First-principles data

r2SCAN gives sodium lutetium fluoride in P1 a shear modulus of 48.8 GPa and a Young's modulus of 124 GPa. r2SCAN predicts that rhenium nickel beryllium silicide (Re2Ni2BeSi) in Cmcm has a shear modulus of 168.1 GPa and a Young's modulus of 426 GPa. r2SCAN predicts that Zr2SbP in P63/mmc has a shear modulus of 73 GPa and a Young's modulus of 182 GPa. r2SCAN+rVV10 gives YAc2O3I3 in P21/m (spin-unpolarized) a shear modulus of 22.1 GPa and a Young's modulus of 54 GPa. PBE predicts that EuBe3O4 in P-62c has a shear modulus of 79.6 GPa and a Young's modulus of 200 GPa. r2SCAN+rVV10 predicts that silver gold sulfide (AgAuS) in C2/m has a shear modulus of 9 GPa and a Young's modulus of 25 GPa. r2SCAN+rVV10 predicts that RbAg2SbTe3 in Cm has a shear modulus of 13.9 GPa and a Young's modulus of 36.4 GPa. r2SCAN gives sodium lithium fluoride (NaLi4F5) in R-3m a shear modulus of 48 GPa and a Young's modulus of 117 GPa. PBE gives zirconium iridium phosphide (ZrIrP) in Pnma a shear modulus of 104 GPa and a Young's modulus of 269 GPa. r2SCAN+rVV10 gives BaTaO2F3 in P4/nmm a shear modulus of 61 GPa and a Young's modulus of 146 GPa. PBE gives D03 vanadium-gallium a shear modulus of 53 GPa and a Young's modulus of 143 GPa. r2SCAN+rVV10 gives Rb3Mg2Cl2F9 in I4/mmm a shear modulus of 25 GPa and a Young's modulus of 62 GPa. r2SCAN gives RuBe3 in P63/mmc a shear modulus of 48 GPa and a Young's modulus of 132 GPa. r2SCAN predicts that HgPt2S3 in P-3m1 has a shear modulus of 28 GPa and a Young's modulus of 74 GPa. PBE predicts that the Sc-Pt compound ScPt in Cmcm has a shear modulus of 31 GPa and a Young's modulus of 87 GPa. r2SCAN gives potassium titanium nickel arsenide (KTiNi5As2) in P4/mmm a shear modulus of 40.6 GPa and a Young's modulus of 103 GPa.